Simulation summary

Crystal, System, Method, Remark, "Relative Gibbs energy of TS1 (Ge-O bond forming and H transfer, 25 °C, separated reactants taken as zero) [kJ mol⁻¹]", "Relative free energy of the second transition structure (H transfer) at 25 °C, with the sum of the isolated reactants set to zero [kJ mol⁻¹]", "TS3 free energy vs. free reactants (Ge-O bond rupture, 25 °C) [kJ mol⁻¹]"
Ge–O bond cleavage in Ge(OGeH₃)(OH)₂-OGeH₃ (a cluster model of GeO₂) by H₂O₂ in aqueous solution with the reagent's O–O bond left intact, "3 additional explicit water molecules, 1 M etchant, associative mechanism", r2SCAN-D4/SMD//B3LYP-D4, this method missed its lab check, 37.6, 36.8, 40.3